DFT results

[r2SCAN] Cs₂Cd₂SnTe₄ in C2/m, (010) surface, 4.6 Å film: ionization potential (IP) = 4.34 eV
[HSE06] MgNiN in P4/mmm, (110) surface, 13.2 Å film: calculated band gap = 0.00 eV
[EAM (force field)] TiTa₂Mo in Immm (remark: without LO-TO splitting): highest-frequency Γ mode without LO–TO splitting = 258 cm⁻¹
[PBEsol] Sr2Pd3AuGa4 in P-4m2, Zn substituting for Ga (site 1 of 3), 1 in 16: ΔE_sub = 0.40 eV
[r2SCAN+SOC] MoPd7 in I4/mmm, (100) surface, 3.9 Å film (remark: doubtful: it includes the strain energy of another functional's geometry): specific surface energy = 1.81 J/m2
[PBEsol] GdCuGa₃ in I4mm, (100) surface, 8.2 Å film: net spin moment = 1.42 μB/atom
[HSE06] MgLa₂Ir₃Ge₄ in C222, Pb-for-Ge substitution (Pb(Ge)) (site 1 of 3), 1 in 12: electronic density of states near the Fermi level (within about 0.4 eV) = 0.439 states/eV per atom
[CAM-B3LYP] KGeO₆I in P312: calculated largest Eg near the Fermi energy = 7.727 eV, calculated highest occupied to lowest unoccupied eigenvalue gap = 7.727 eV
[PBEsol] ZrNiSi2 in Cmcm, Co substituting for Ni, 1 in 8 (remark: doubtful: it relaxed to a cell whose proportions differ from the given one's by over 8%): electronic density of states near the Fermi level (within about 0.4 eV) = 0.261 states/eV per atom
[PBEsol] Ba₂Bi₂S₅ in C2/m, (100) surface, 11.8 Å film: specific surface energy = 0.28 J/m2
[MACE-MPA-0+D3(BJ) (machine-learned potential)] M'-type DyTaO₄, (010) surface, 10.9 Å film (remark: not the ground state): specific surface energy = 0.99 J/m2
[rev-vdW-DF2] Ir₂Ni in Pnma, neutral Ir monovacancy (V(Ir)) (site 1 of 2), 24-atom cell, Ir-rich (remark: doubtful: it includes the strain energy of another functional's geometry): ΔEf = 1.61 eV
[PBEsol] IrRhZnIn in P4̄3m: volume per atom = 14.8 Å³ per atom
[r2SCAN] MgAg₂TeSe₄ in Imma, (110) surface, 8.3 Å film: work function = 4.85 eV
[PBEsol] FeCo2Ni in P3m1 (remark: doubtful): C13 = 112.7 GPa, C33 = 414.4 GPa, C44 = 89.81 GPa, maximum atom-resolved spin moment = 2.234 μB, polycrystalline Poisson's ratio ν (Hill average) = 0.290
[HSE06] Nb2AlC MAX phase in P63/mmc, Sn substituting for Al, 1 in 8 (remark: doubtful: it includes the strain energy of another functional's geometry): ΔE_sub = 0.42 eV
[PBEsol] HfZrAg in I4mm, (110) surface, 4.5 Å film: calculated band gap = 0.00 eV
[TM] La₄Br₅Cl in C2/m, (010) surface, 8.0 Å film (remark: doubtful: it includes the strain energy of another functional's geometry): specific surface energy = 0.60 J/m2
[r2SCAN] Pt2Si in I4/mmm, Cd substituting for Si, 1 in 8 (remark: doubtful: the cell's symmetry or starting geometry may have kept it from a lower structure): ΔE_sub = 2.30 eV
[sX-LDA] RbAuSeS₂ in C2/c, (010) surface, 12.4 Å film: EA = 2.81 eV
[r2SCAN+D3(BJ)-ATM] InTaO4 in Cmmm, (100) surface, 13.5 Å film: ionization potential (IP) = 7.31 eV
[PBEsol] Pd₂Au₅Ag₂ in C2/m (remark: without LO-TO splitting): highest-frequency Γ mode without LO–TO splitting = 175 cm⁻¹
[AM05] MnCu2In in Fm-3m: electronic density of states near the Fermi level (within about 0.2 eV) = 0.337 states/eV per atom, average vF = 7.682 10⁵ m/s, spin polarization near EF = -7.25 %, maximum atom-resolved spin moment = 3.556 μB
[optB88-vdW] CsRbNa₂S₂ in P4mm, neutral S monovacancy (V(S)) (site 1 of 2), 48-atom cell, from the pure elements (remark: doubtful: it includes the strain energy of another functional's geometry): ΔEf = 4.59 eV